DFT results

| Crystal | Symmetry | System | Functional | Remark | Result |
|---|---|---|---|---|---|
| α-GeSe | Pnma | Ce on Ge's site | DD-RSH-CAM | a further charge may be stable; not checked against measurements | highest stable charge state 1 e; q_min (lowest stable charge state) 0.00 e |
| aqueous-phase [ScCl(H2O)5]2+ | - | octahedral, S = 0 | B3LYP-D4/C-PCM with 12 explicit outer waters | - | mean length of the Sc–Cl bonds 2.417 Å; average Sc–O distance to the coordinated water molecules 2.150 Å; total number of HBs donated to the outer solvating waters 9; hydrogen-bond number N_HB (donor: outer waters, acceptor: solute) 1 |
| dissociation of adsorbed N2H4 into adsorbed NH2NH and H on Mo(321) with 2.4 preadsorbed Cp ligands per nm² | - | 1.67 nm² of surface per periodic cell | RPBE//rev-vdW-DF2 | the layer has a lower arrangement that the search missed | barrier height from the adsorbed reactant to the transition state 0.48 eV; E_a of the reverse step, with the products adsorbed apart as the reference 1.19 eV |
| aqueous reaction [Fe(C6H4O2)2(H2O)2]⁻ + C6H4O2²⁻ → [Fe(C6H4O2)3]³⁻ + 2 H2O | - | ligand, in any protonation state: catecholate | ωB97M-V/C-PCM//B3LYP-D4 with no outer waters | the same calculation in ωB97M-V/SMD missed its lab check | common logarithm of the equilibrium binding constant at 25 °C 24.4 |
| wurtzite Al0.67Sc0.33N(0001) film sandwiched between two W(110) electrodes under short-circuit boundary conditions | - | 8 cation planes thick, ordered alloy with zigzag chains of the rarer cation, bcc W strained to fit the film, abrupt single-domain model, with 1/3 N removed for each outermost cation at its top interface, polarized away from the top interface | r2SCAN+rVV10 | not checked against measurements | out-of-plane polarization at the film center normalized to the bulk value 103 % |
| 4H-SiC | - | defect pair of a carbon self-interstitial and antisite carbon on the silicon sublattice (C_i–C_Si), most stable geometry for each charge state | HSE06 | not checked against measurements | defect level E(+2/+1) − E_v, hydrostatic strain with ΔV/V₀ = -1.5% 1.110 eV; defect level E(+2/+1) − E_v, hydrostatic strain with ΔV/V₀ = +1.5% 1.102 eV; CTL (+2/+1) referenced to the valence band edge, -2% in-plane biaxial strain on (001) 1.020 eV; CTL (+2/+1) referenced to the valence band edge, +2% in-plane biaxial strain on (001) 1.041 eV; (+2/+1) charge transition level above the VBM at -1% strain under uniaxial stress along [100], most favorable defect orientation 1.048 eV; (+2/+1) charge transition level above the VBM at +1% strain under uniaxial stress along [100], most favorable defect orientation 1.080 eV |
| Al(CH3)2Cl on Al/Sc-terminated Al3Sc(111) in the presence of preadsorbed bromine (7.7 × 10¹⁴ atoms/cm²) | - | 1.16 nm² of surface per periodic cell | RPBE//rev-vdW-DF2 | the same calculation in rev-vdW-DF2 missed its lab check on clean surfaces; an adsorbed state may be short-lived; it binds differently on the clean surface | change in adsorption energy relative to the clean surface (positive = weaker binding) 0.76 eV |
| aqueous Cd–S oxidation reaction between H2O2 and the Cd(OH)(H2O)2–SH molecular cluster model of CdS | - | 3 additional explicit water molecules, 1 M etchant, stepwise oxidation | ωB97M-V/C-PCM//B3LYP-D4 | this method missed its lab check; includes the metal's uptake of water; the metal may hold too few waters | G(reactant complex) − G(separated reactants) at 25 °C -15.8 kJ mol⁻¹; Gibbs energy of the first transition state relative to the separated reactants (Cd-O forms and Cd-O breaks, 25 °C) 3.3 kJ/mol; Gibbs energy with respect to the infinitely separated reactants of the intermediate with the bond intact and a new group other than water coordinated to the metal at 25 °C -16.8 kJ mol⁻¹; ΔG of the product complex vs. separated reactants (25 °C) -160.4 kJ mol⁻¹ |
| Ru | #194 | Hf randomly substituted for Ru, N_defects/N_sites = 12.0/100 | PBEsol | - | theoretical density 13.1 g/cc; relative volume difference from the pristine crystal with the same number of sites (uncertain by 0.5 percentage points or more) 5.8 % |
| F on N's site with added H near the interface of Si3N4 on the polar faces of GaN | - | 1.2 Å inside GaN from interface 1, Si3N4/GaN on the (0001) Ga face | HSE06 | one site in one model; not checked against measurements | hydrogen binding energy (positive when bound, relative to the free atom) for a charge-conserving reaction at q = +1 2.70 eV; H binding energy E_b (free-atom reference, positive if bound, E_F at the GaN CBM) 1.80 eV |
| zinc-blende InP | - | antisite indium on the phosphorus sublattice (In_P), total magnetic moment 1 μB for q = -1 and 0 μB for q = -2 | DD-r2SCAN + one-dimensional multiphonon theory with HSE06 coupling | depends on where the coupling is taken; such values missed their lab check badly, and real capture can be far faster | direct multiphonon electron capture cross-section at room temperature, charge state -1 1.4e-18 cm² |
| diamond cubic Si | - | yttrium substitutional (Y_Si), net charge -1, off-centre Y in the optimised geometry | HSE06 (partly with r2SCAN force constants) + T-matrix | not checked against measurements; from a small supercell, whose images affect the defect strongly; rough, as an atom is too loosely held to be harmonic | frequency of the lowest phonon-scattering resonance, sharp or broad, determined from scattering phase shifts 1.1 THz |
| hydroxylated α-cristobalite SiO2(101) with 4.9 single silanols per nm² | - | reaction OH* + aniline → NHPh* + H2O (surface group's replacement), cell cross-section 1.63 nm² parallel to the surface | HSE06-D3(BJ)//r2SCAN+rVV10 | not checked against measurements | activation barrier, largest rise from a minimum to a saddle 1.79 eV; E_rev‡, largest minimum-to-saddle rise 1.11 eV |
| HfZrO4 | Pc | W on Hf's site next to a vacancy of O, polar orthorhombic phase, Hf and Zr in alternate (001) planes, charge +1, spin 1/2, on the O site with 2 Hf and 2 Zr at a mean 2.19 Å, about C1 symmetry, nucleus: Zr with 7 O at 2.02 to 2.27 Å, 3.44 Å from the atom with the most spin | HSE06 | - | Voronoi atomic spin population ρ 0.007 electrons; local s-channel spin population (PAW-sphere projection) 0.002 electrons; d contribution to the site's PAW-sphere spin magnetisation 0.005 electrons |
| reaction of adsorbed Rh(CH2CHCH2)(CO)2 with adsorbed O to give adsorbed Rh(CH2CHCH2)(CO) and adsorbed CO2 on Rh(111) pre-covered with 7.9 O atoms per nm² | - | 1.01 nm² of surface per periodic cell | r2SCAN+rVV10//rev-vdW-DF2 | the same calculation in rev-vdW-DF2 missed its lab check on clean surfaces' barriers; the layer rearranges into a higher form than its reference, and a lower one may exist; the search may have missed a lower arrangement of the layer; the clean surface's value is doubtful; the slab's lower magnetic state isn't used | transition-state energy relative to that on the clean surface, both referenced to the gas phase 1.91 eV |
| Ga–O bond cleavage by F⁻ in the gallium silicate cluster model Ga(OH)2(H2O)-OSi(OH)3 in aqueous solution | - | with 3 more explicit water molecules and 1 mol dm⁻³ etchant, entering group attaches to the metal first, not the most favourable route found | ωB97M-V/C-PCM//B3LYP-D4 | this method missed its lab check; the metal has fewer neighbors than in many solids, so may react far more easily than its film; the metal may hold too few waters; ωB97M-V's barriers on metals are below measured ones; forms with a further bridge, which can be much lower, were left out | Gibbs free energy barrier at 25 °C (largest rise from the reactants or any preceding minimum) 53.6 kJ mol⁻¹ |
| Ga at the Σ5 (310)[001] symmetric tilt grain boundary in fcc Al | - | substituting for Al 3.0 Å from the boundary plane, one solute atom per 1.01 nm² | r2SCAN | this method missed its lab check | segregation energy relative to a substitutional site in bulk Al (negative = favorable segregation) -0.05 eV |
| reactant complex of the gas-phase abstraction W((CH3)3CN)2(N(CH3)2)2 + H → W(CH3C(CH2)(CH3)N)((CH3)3CN)(N(CH3)2)2 + H2 | - | doublet state | PBE0-D3(BJ)//ωB97X-D3(BJ) | not checked against measurements | enthalpy at 298 K with respect to the infinitely separated reactants -40.2 kJ mol⁻¹ |
| intermediate in the aqueous cleavage of the Si-C bond of SiF3-CH2F (a cluster model of a low-k film, as made or after a plasma) by water | - | 3 further explicit waters, in pure water, associative path; at this point: adduct | B3LYP-D4/C-PCM | - | Si–C(leaving group) distance 1.895 Å; new Si–O bond length 1.689 Å; entering group–reaction centre–leaving group bond angle 121 ° |
| gaseous BCl2(NH3) | - | name: amminedichloroboron | r2SCAN-D4//ωB97X-D3(BJ) | not checked against measurements; this method's vertical and adiabatic electronic energies are in an impossible order, so at least one is poor | vertical electron affinity 0.20 eV; electron affinity (adiabatic, anion in loosely held pieces) 0.25 eV |
| adsorbate-free Ti (0001) facet | - | surface Ti atom (bonded to H and 9 Ti; 0.1 Å below the adsorbate-free surface's top heavy atom) beside reacted iPrOH (split into C3H7O (on Ti) and H (on Ti)), adsorbed at an areal density of 0.84/nm² | r2SCAN on r2SCAN+rVV10 geometries | other products may be lower | ground-state Bader charge of Ti 0.10 e; Bader charge on Ti in the core-hole state, including the charge of the hole -0.54 e |
| beta-Si3N4 | - | defect pair of a nitrogen monovacancy and a hafnium-on-silicon substitution (V_N–Hf_Si), most stable geometry for each charge state | HSE06 | not checked against measurements | acceptor ionization energy (1−/0) 2.94 eV; dε(0/-1)/dP, referenced to the VBM 13 meV/GPa; pressure coefficient of the depth of the (0/-1) charge transition level below the conduction band edge 1 meV/GPa |
| one-third dissociated H2S monolayer on zinc-blende ZnS(110) (one molecule per surface Zn, fragments SH and H) | - | band of the S-H stretch of weakly hydrogen-bonded SH2 bonded to Zn (the higher in wavenumber of 2 such; one mode per cell) at the reacting site before the step S-H* + MoO2Cl2 → S-MoO2Cl* + HCl, cell covering 1.2 square nanometres | rev-vdW-DF2 | - | harm. freq. 2286 cm⁻¹ |
| fluorinated rutile SnO2(110) (9.3 F/nm²) | - | reaction Sn* + F* + HI(g) → SnI* + HF(g) at a top Sn atom (originally bonded to 5 O and 1 F), simulation cell with a 1.29 nm² cross-section parallel to the surface | HSE06-D3(BJ)//r2SCAN+rVV10 | not checked against measurements; sensitive to the slab's thickness | reaction energy of the ligand uptake step -0.72 eV |